DFT results

Formula, Symmetry, Case, Functional, Remark, Average displacement of first-nearest-neighbor atoms away from the defect site [Å], Largest displacement magnitude among host-lattice atoms [Å]
GeSi2O6, "C2, No. 5", "neutral O vacancy (site 1 of 3), 36-atom supercell", PBEsol, -, -0.282, 0.427
Ga4AlSb5, "Cm, No. 8", "neutral Sb vacancy (site 5 of 5), 30-atom supercell", PBE, -, -0.318, 0.609
CuSe, P4/nmm, "neutral Se vacancy, 32-atom cell", PBE+D3(BJ), -, 0.124, 0.131
InGa2AlP4, "R3m, No. 160", "neutral P vacancy (site 2 of 8), 48-atom supercell", PBEsol, -, -0.209, 0.390
2H-MoTe2, P63/mmc, "neutral Te vacancy, 24-atom cell", rev-vdW-DF2, -, -0.084, 0.104
cubic rubidium trifluorocadmate, "Pm-3m, No. 221", "neutral F vacancy, 40-atom supercell", r²SCAN, -, -0.152, 0.152
ZrAs, Fm-3m, "neutral Zr vacancy, 32-atom cell", PBE, -, -0.099, 0.099
delta-dinickel silicide, -, "neutral Si-on-Ni antisite (site 1 of 2), 24-atom supercell", PBEsol, -, 0.002, 0.206
NbTi3O8, "Cmmm, No. 65", "neutral Ti vacancy (site 1 of 2), 24-atom supercell", r²SCAN, -, 0.172, 0.254
CdHgSe2, "P1, No. 1", "neutral Se vacancy (site 6 of 6), 24-atom supercell", PBEsol, -, -0.189, 1.685
Al3PAsSb, Cm, "neutral Al-on-Sb antisite, 54-atom cell", PBEsol, -, -0.085, 0.419
beta-cristobalite silicon(IV) oxide, "I-42d, No. 122", "neutral Si vacancy, +1% biaxial strain in the (001) plane, 24-atom supercell", PBE, -, 0.116, 0.207
2H-carborundum, -, "neutral C vacancy, 48-atom supercell", PBEsol, -, -0.035, 0.065
Pb2SeTe, "R-3m, No. 166", "neutral Se vacancy, 28-atom supercell", PBEsol, -, -0.064, 0.083
SnSi3O8, "Immm, No. 71", "neutral O vacancy (site 2 of 3), 48-atom supercell", r²SCAN, -, 0.082, 0.310
InGaAl2P4, "P-42m, No. 111", "neutral In vacancy, 32-atom supercell", PBE, -, -0.152, 0.152
sulvanite-type Cu3TaSe4, P-43m, "neutral Se vacancy, 32-atom cell", PBE, -, -0.190, 0.303
Y2Tl5In, "I4/mmm, No. 139", "neutral Tl vacancy (next to 2 In, 6 Tl and 4 Y), 32-atom supercell", PBE, -, -0.069, 0.163
LaFeSi, "P4/nmm, No. 129", "neutral Fe vacancy, 24-atom supercell", r²SCAN, -, -0.044, 0.095
GaAl3O6, "R3, No. 146", "neutral Al vacancy (site 2 of 3), 40-atom supercell", PBEsol, -, 0.177, 0.230
PbSnSe2, R-3m, "neutral Se vacancy, 28-atom cell", PBEsol, -, -0.091, 0.144
GeBi2Se4, "R3m, No. 160", "neutral Bi vacancy (site 2 of 2), 28-atom supercell", r2SCAN+rVV10, -, 0.064, 0.488
antimony sulfide bromide, "Pnma, No. 62", "neutral Sb vacancy, 24-atom supercell", PBE+D3(BJ), -, -0.525, 2.224
LuCoMnSi2, "I-4m2, No. 119", "neutral Lu-on-Co antisite, 25-atom supercell", PBE, doubtful, 0.260, 0.271
Mg2GeSiO6, "R3, No. 146", "neutral O vacancy (site 2 of 2), 40-atom supercell", LDA, -, -0.015, 0.377
In6P3AsSb2, "P3m1, No. 156", "neutral Sb-on-In antisite (site 6 of 6), 36-atom supercell", PBE, -, 0.113, 0.166
SiGe3S4Se4, "P1, No. 1", "neutral Ge vacancy (site 2 of 3), 36-atom supercell", LDA, -, -0.550, 1.948
NaLiY2Se4, C2/m, "neutral Li vacancy, 32-atom cell", PBEsol, -, 0.043, 0.061
MgZn5O6, "Cm, No. 8", "neutral Zn vacancy (site 5 of 5), 36-atom supercell", PBEsol, -, 0.213, 0.301
hexagonal chromium disilicide, -, "neutral Cr vacancy, 27-atom supercell", PBEsol, -, -0.032, 0.079
In2AlAs3, I-4m2, "neutral Al-on-In antisite, 30-atom cell", PBE, -, -0.149, 0.154
SiGe, P1, "neutral Ge vacancy (site 1 of 4), 32-atom cell", PBEsol, -, -0.303, 0.339